Simulation summary

CaCuO2 (P4/mmm), +1.5% uniaxial strain along [110]; HSE; lowest q = 0 optical phonon frequency ν_opt (minus sign if imaginary) 163.3 cm⁻¹
ScAuAg (I4mm), +2% uniaxial strain along [110]; r²SCAN; lowest q = 0 optical phonon frequency ν_opt (minus sign if imaginary) 97.48 cm⁻¹